[r²SCAN] hafnium zirconate (HfZrO4) (Pc, No. 7), Ta(Hf)–v(Zr), defect with net charge -1 in the polar orthorhombic polymorph, (001) planes occupied alternately by hafnium and zirconium: Bader charge of one O atom 4.1 Å from the defect center = -1.25 e, Bader charge of one Zr atom 4.6 Å from the defect center = 2.67 e, Bader charge of one Hf atom 4.6 Å from the defect center = 2.66 e, Bader charge of one O atom 4.8 Å from the defect center = -1.31 e, Bader charge of one Zr atom 4.8 Å from the defect center = 2.63 e, Bader charge of one Hf atom 5.6 Å from the defect center = 2.65 e
[r²SCAN on r²SCAN+rVV10 geometries] a-HfO2 with OH coverage of 6.7 nm⁻², surface O atom (bonded to H and Hf, and to Zn of the adsorbate; donating an H bond to O; 0.1 Å below the adsorbate-free surface's top heavy atom) beside the adsorbed product of the step O-H* + ZnEt2 → O-ZnEt* + C2H6, surface concentration Γ = 0.84 nm⁻² (remark: one small patch, and a learned potential made the glass; the product may have lower forms): O Bader charge (ground state) = -1.31 e, Bader charge on core-ionised O, counting the hole's positive charge = -0.84 e
[r²SCAN on r²SCAN+rVV10 geometries] clean monoclinic ZrO2(001) slab, surface O atom (bonded to H and 2 Zr; donating an H bond to O; 0.1 Å above the adsorbate-free surface's top heavy atom) beside reacted EtOH (split into C2H5O (on Zr) and H (on O)), surface concentration Γ = 0.93 nm⁻² (remark: the surface is metastable, as it has a lower form; other products may be lower): O Bader charge (ground state) = -1.36 e, Bader charge on core-ionised O, counting the hole's positive charge = -0.84 e
[r²SCAN on r²SCAN+rVV10 geometries] α-cristobalite SiO2(101) with 4.9 single silanols per nm², O atom (in Cl2HO3Si; bonded to H and O; accepting an H bond from O, donating an H bond to O) of the adsorbed product of the step O-SiHCl2* + O3 → O-SiCl2(OOOH)* (earlier: SiHCl3 binds at O-H and loses Cl as HCl), coverage 0.61 per nm² (remark: the product may have lower forms; less sure, as electrons probably drifted into a level that the hole pulls down): Bader charge on core-ionised O, counting the hole's positive charge = -0.37 e, Bader electrons gained by the adsorbate upon core-hole creation (overestimates the charge transfer) = 0.10